Calculated properties

Sr-doped polar orthorhombic Hf₀.₅Zr₀.₅O₂ (Pca2₁) with Sr on 3.12% of cation sites and charge-compensating vacancies on 1.56% of O sites, (001) film at +1% biaxial strain, one quasi-random Zr16Hf15SrO63 cell, uniform polarization reversal through the tetragonal structure; HSE06 on r2SCAN+rVV10 geometries; calculated bandgap (at the transition state) 5.38 eV
HfZrO4 (space group Pc), Al on Zr's site next to C on O's site, polar orthorhombic phase, Hf and Zr in alternate (001) planes, charge 0, spin 1/2, on the O site with 1 Hf and 2 Zr at a mean 2.11 Å, about C1 symmetry, nucleus: Hf with 7 O at 2.03 to 2.84 Å and 1 C at 2.31 Å, 2.31 Å from the atom with the most spin; PBEsol on HSE06 geometries (remark: the isotropic part lacks core polarization); Hf-177 isotropic HFCC -21.7 MHz; ¹⁷⁷Hf dipolar HFC A_dip (A∥ = A_iso + 2A_dip) 0.47 MHz
O-site C with added H close to the a-Al₂O₃/a-InGaZnO₄ interface, 0.1 Å into the amorphous InGaZnO4 from interface 2; TASK (remark: one site in one model; one charge is only metastable; the glass itself may hold the carrier; the defect moves or rebonds away from this site; an unsure charge correction; its depth differs with its charge; the same calculation in HSE06 missed its lab check); thermodynamic transition level ε(+3/+2) relative to the valence band maximum of amorphous InGaZnO₄ 2.69 eV
6-atom Nb cluster on H-terminated Ru(0001), H in fcc sites at full monolayer coverage, lowest flat-lying form; r2SCAN+rVV10; d_min(Nb-Nb) in the cluster 2.65 Å; nearest-neighbor distance to a surface H atom 1.95 Å; Bader charge transfer from the cluster to the support (positive when the cluster loses electrons) 4.03 e; net spin magnetization of the cluster by Hirshfeld partitioning 0.7 μB; adhesion energy relative to the free cluster frozen in its supported geometry (positive = bound) 17.67 eV
amorphous In-Ga-Zn oxide (In:Ga:Zn = 1:1:2), O atom (bonded to 1 In, 1 Ga and 1 Zn at 1.96 to 2.06 Å), defect-free, quenched sample 8; HSE06 on r2SCAN geometries (remark: such values missed their lab check; a learned potential made the glass); ¹⁷O quadrupole coupling C_Q (eQV_zz/h) -3.90 MHz
amorphous Ga-Zn mixed oxide with a molar Ga-to-Zn ratio of 1:5, Zn atom (with a share of the trapped electrons; neighbours O at 2.01, 2.04 and 2.05 Å; nearest metal Ga at 2.46 Å; 1.75 Å from the defect) at an O vacancy holding one H (charge -1; as H on metal; the missing O was bonded to 1 Ga and 3 Zn; nearest metals Ga at 1.6 Å, Zn at 1.7 Å, Zn at 2.1 Å, Zn at 2.2 Å and Zn at 3.0 Å); HSE06 on r2SCAN geometries (remark: such values missed their lab check; a learned potential made the glass; it may ionize in a larger cell; metals trap two of the electrons, and in HSE06 such forms are almost never as stable as charge +1); zinc-67 quadrupolar coupling C_Q -18.0 MHz; quadrupole asymmetry parameter η 0.77
amorphous In-Ga mixed oxide with a molar In-to-Ga ratio of 1:2, O atom (bonded to 1 In and 3 Ga; 2.81 Å from the defect) at interstitial H (charge +1; as a hydroxyl; nearest metals Ga at 2.4 Å, In at 2.6 Å, In at 2.7 Å, In at 2.9 Å and Ga at 3.1 Å); HSE06 on r2SCAN geometries (remark: such values missed their lab check; a learned potential made the glass); ¹⁷O quadrupole coupling C_Q (eQV_zz/h) -2.63 MHz
Si (space group Fd3̄m), Ge interstitial at the 90° Shockley partial dislocation, Burgers vector 1/6⟨112⟩, line along ⟨110⟩, glide plane (111), core structure: glide set, with the double-period reconstruction, one defect per 15.4 Å of line; r2SCAN meta-GGA (remark: this method missed its lab check; the core shifts or is rebuilt, so it depends on the defects' spacing); dislocation binding energy with the Fermi level at the middle of the band gap, positive if attractive, defect charge +2 in the bulk and 0 at the dislocation core 2.12 eV; Eb to the dislocation (q = +1, Eb > 0 attractive) 2.09 eV; Eb to the dislocation (q = 0, Eb > 0 attractive) 2.18 eV; Eb to the dislocation (q = -1, Eb > 0 attractive) 2.48 eV
W₂C (space group P3̄1m), vacancy-mediated migration of Fe, on W's site, paired with a vacancy of W; PBEsol on r2SCAN geometries (remark: the same calculation in r2SCAN missed its lab check); Ea for diffusion at constant cv 2.49 eV
InAlP₂ (space group P4̄m2), Y atom occupying an In lattice site, with the pure elements as reservoirs; rev-vdW-DF2 with HSE06 band edges (remark: not checked against measurements); ΔHf (EF = E_VBM + Eg/2) -1.05 eV; preferred defect charge q with the electron chemical potential at mid-gap 0.00 e
In-Ga-Zn oxide (amorphous, 1:3:2 metal atomic ratio), O atom (neighbours Ga at 1.84 Å (which has 4 O), Ga at 1.86 Å (5 O), In at 2.22 Å (6 O)), defect-free, quenched sample 8, 1 eV broadening, energy scale calibrated to ZnO's measured peak; r2SCAN with a full core hole (remark: not checked against measurements; a learned potential made the glass); O K-edge σ_abs at peak 1 of 2 1.22 Mb; X-ray absorption cross-section σ at the 2nd of 2 O K-edge peaks 0.80 Mb
diamond (C), substitutional Os, charge +1, spin 1/2, about D2d symmetry, nucleus: C with 3 C at 1.51 to 1.52 Å and 1 Os at 1.83 Å, 1.83 Å from the atom with the most spin, mean of 4 alike; HSE06 hybrid DFT; ¹³C Fermi contact term a -14.9 MHz; anisotropic ¹³C HFC A_aniso (A∥ = A_iso + 2A_aniso) 1.26 MHz; local spin population from Voronoi analysis 0.011 electrons; integrated s spin density inside the atomic PAW sphere -0.002 electrons; net p-electron spin within the atom's projector augmented-wave sphere -0.010 electrons
bare MgO(100) surface, ligand transfer O* + PF5 → O-PF4* + F*, which hands F to a top Mg atom (originally bonded to 5 O), 1.41 nm² cell; HSE06-D3(BJ)//r2SCAN+rVV10 (remark: not checked against measurements; a halogen has also taken the site of a surface O); reaction energy from the separated reactants to the product, at the best site found -2.59 eV
rhombohedral Bi₂Se₃ (space group R3̄m), vanadium atom occupying a Bi lattice site; r2SCAN+rVV10; dNN(V–Se) at q = +1 2.49 Å; displacement of V from the lattice site in charge state +1 0.18 Å; dNN(V–Se) at q = 0 2.59 Å; displacement of V from the lattice site in charge state 0 0.28 Å; dNN(V–Se) at q = -1 2.67 Å; displacement of V from the lattice site in charge state -1 0.24 Å
Pt at an Ru site in a-Ru₅₀Zr₅₀, mean over sites; PBEsol on r2SCAN geometries (remark: not checked against measurements; a learned potential made the glass); E_sub (vs. bulk Pt and bulk Ru) -1.37 eV
GaN(101̄0) (one OH per top Ga, one H per top N) after HF adsorption of 1.0 nm⁻², 0.99 nm² cell; r2SCAN+rVV10 (remark: a rebuilt layer, which a real surface needn't reach; from a provisional projection); avg. ICOHP (Ga–N back bonds, intact), before modification, surface Ga binding 1 added F -5.53 eV; final-state average ICOHP of the unbroken back bonds to N of surface Ga atoms having 1 added F neighbours -5.91 eV
α-cristobalite SiO2(101) with 4.9 single silanols per nm², etch step (*O)3SiF + Cl2(g) → (*O)2SiClF + *OCl (Cl2 breaking the Si-O back bond), 1.63 nm² cell; HSE06-D3(BJ)//r2SCAN+rVV10; calculated initial thin-slab band gap including surface states 7.76 eV; highest occupied orbital energy of the initial slab on the absolute vacuum scale -9.13 eV; lowest unoccupied level of the slab relative to the vacuum level before reaction -1.37 eV; calculated transition-state bandgap of the thin slab with surface states 1.91 eV; calculated thin-slab band gap including surface states with the products adsorbed 5.44 eV
2H-MoS2 (space group P63/mmc), O on S's site next to Ta on Mo's site, 2H polytype, at the measured lattice, charge -1; r2SCAN meta-GGA; q_Bader(S) for one atom 2.4 Å from the defect center -0.71 e; ⟨q_Bader⟩ over 2 Mo atoms at 2.4 Å from the defect centre 1.35 e; ⟨q_Bader⟩ over 2 S atoms at 2.7 Å from the defect centre -0.73 e; ⟨q_Bader⟩ over 2 S atoms at 3.2 Å from the defect centre -0.73 e; ⟨q_Bader⟩ over 2 Mo atoms at 3.4 Å from the defect centre 1.23 e; ⟨q_Bader⟩ over 2 S atoms at 3.4 Å from the defect centre -0.65 e
amorphous Ga-Zn mixed oxide with a molar Ga-to-Zn ratio of 1:1, O atom (bonded to 3 Ga; 2.81 Å from the defect) at an O vacancy (charge 0; the missing O was bonded to 2 Ga and 1 Zn; nearest metals Ga at 1.7 Å, Zn at 1.9 Å, Ga at 2.9 Å, Ga at 3.0 Å and Ga at 3.6 Å); r2SCAN meta-GGA (remark: not checked against measurements; a learned potential made the glass; includes a lasting rearrangement of the glass; with the core hole its sign may differ); O 1s BE shift (initial state only) vs. mean O BE of the defect-free film 0.21 eV; O 1s BE shift (initial state only, same atom, defective minus pristine) -0.14 eV
In-Ga-Zn oxide (amorphous, 2:1:1 metal atomic ratio), O atom (bonded to 2 In and 2 Zn; 2.74 Å from the defect) at an O vacancy with one H 2.9 Å away (charge -1; as H on metal; the missing O was bonded to 2 In, 1 Ga and 1 Zn; the metals nearest to the vacant site are Ga at 1.6 Å, In at 1.9 Å, Zn at 2.3 Å, In at 2.3 Å and Zn at 3.0 Å); LAK on r2SCAN geometries (remark: such values missed their lab check; a learned potential made the glass; it may ionize in a larger cell; metals trap two of the electrons, and in HSE06 such forms are almost never as stable as charge +1); ¹⁷O quadrupole coupling C_Q (eQV_zz/h) -1.46 MHz
reaction TiBr4* → TiBr3* + Br* on Al-terminated γ-TiAl(110) precovered with 3.7 CH3CH(CH2)CH3 per nm², 1.37 nm² cell; harmonic transition-state theory on optB88-vdW//rev-vdW-DF2 (remark: the same calculation in rev-vdW-DF2 missed its lab check on clean surfaces' barriers; the surface itself rearranges; the layer rearranges into a higher form than its reference, and a lower one may exist; may include a further rebuilding of the surface; getting through the layer probably has a higher barrier; no saddle, as the path falls straight to the products; may be too fast, as any rise to the separated fragments isn't counted); log10 of the reactive sticking coefficient at 300 °C, neglecting site blocking by the layer -0.8
MgZn₇Se₈ (space group F4̄3m), Cu atom occupying a Mg lattice site, an ordered alloy, with the pure elements as reservoirs; r2SCAN with HSE06 band edges + a polaron self-interaction correction (remark: not checked against measurements); ΔHf (EF = E_VBM + Eg/2) 2.69 eV; preferred defect charge q with the electron chemical potential at mid-gap 0.00 e
near-interface O vacancy complexed with 2 H atoms for SiO₂ on the polar faces of Al₀.₂₅Ga₀.₇₅N, 1.0 Å into the amorphous SiO2 from interface 1, the metal face, (0001), of Al0.25Ga0.75N against SiO2; r2SCAN meta-GGA (remark: one site in one model; the passivant doesn't stay bonded at the defect; includes a wider rearrangement of the stack; the same calculation in HSE06 missed its lab check); +4/+2 CTL relative to the Al₀.₂₅Ga₀.₇₅N VBM 0.66 eV
GaP (F-43m) with C on 1.56% of the Ga sites (3.9×10²⁰ cm⁻³), periodic array of neutral dopants, at the undoped r2SCAN lattice, no spin-orbit coupling; LAK on r2SCAN geometries (remark: not checked against measurements); calculated center of gravity of the minority-spin in-gap impurity band relative to the valence-band maximum 1.70 eV; calculated offset from the valence band maximum to the lower edge of the minority-spin in-gap dopant band 1.35 eV; calculated top of the spin-down (minority) in-gap impurity band, referenced to the valence band top 1.80 eV; filling fraction of the minority-spin dopant-induced band in the bandgap 43 %; degree of localisation on C of the minority-spin impurity band in the gap 19 %; weight of the minority-spin in-gap impurity band on the neighbors of C 33 %